| Crystal | Symmetry | System | Theory | Remark | Result | measured |
|---|---|---|---|---|---|---|
| Sc₄Ba₃O₉ | R3̄ | - | r2SCAN | - | G 67 GPa; Young modulus 172 GPa | - |
| WMg₂Pb₂Ca₂TeO₁₂ | P1 | - | r2SCAN+U, scaled to measurement | - | Mn²⁺ luminescence energy from r2SCAN+U 2.00 eV | - |
| V₃Ca₅O₁₃ | P6₃/m | species: O2, start: crystal | r2SCAN+U | - | first-stage gravimetric O₂ release capacity 1.4 % | - |
| hexagonal perovskite barium nickelate | - | - | r2SCAN+rVV10 | - | volumetric mass density 6.24 g/cm3; cohesive energy per atom 5.16 eV/atom | - |
| Ta₄Hf₄YN₁₀ | P2/m | - | r2SCAN | - | net spin moment 0.00 Bohr magnetons per atom | - |
| In₂Nb₄C₃ | P3̄m1 | - | r2SCAN+rVV10 | - | volumetric mass density 8.09 g/cm3; energy relative to competing phases 5 meV/atom; cohesive energy per atom 6.73 eV/atom; N(EF) 0.28 per eV per atom | - |
| Ir₃Ba₄Si₂₀ | Pm3̄n | neutral Ba vacancy, Ba-rich | r2SCAN | - | energy of formation 2.69 eV | - |
| Hf₂In₁₆Sc₃Rb₁₇O₄₀ | Pm | - | HSE06 | - | theoretical band gap in the presence of spin-orbit coupling 2.62 eV | - |
| KHf3TaC3S2 | R3m | - | r2SCAN | - | volumetric mass density 9.30 g/cm3; energy relative to competing phases 59 meV/atom; cohesive energy per atom 6.90 eV/atom; N(EF) 0.11 per eV per atom | - |
| In₂Pt₃ (101̄3) | P6₃/mmc | - | r2SCAN | - | E_surf 1.31 J/m^2 | - |
| Au (gold) | P4₁32 | - | r2SCAN | - | volumetric mass density 18.07 g/cm3; energy relative to competing phases 65 meV/atom; cohesive energy per atom 3.36 eV/atom; N(EF) 0.29 per eV per atom | Au (Fm-3m): cohesive energy = 3.99 eV per atom (evaporation energy); Au (fcc, Fm-3m): density = 19.28 g/cm³ |
| Cu₂LiPSe₄ | I4̄ | - | PBEsol, with faces that a learned potential relaxed and DFT didn't | - | energy of formation of a 5 nm nanocrystal based on surface slabs optimised with an ML potential instead of DFT -0.252 eV/atom | - |
| ordered In₀.₅Al₀.₅As | Pna2₁ | - | r2SCAN+rVV10 | - | bulk modulus K 69 GPa | - |
| GaIr₂ | Pnma | - | r2SCAN | - | bulk modulus K 278 GPa | - |
| Pd₁₅Se₂ | P4mm | - | r2SCAN | the magnetic order is undecided | net spin moment 0.21 Bohr magnetons per atom | - |
| Pd9Au2Hg2InSb2 | P4mm | - | r2SCAN | - | G 24 GPa; Young modulus 68 GPa | - |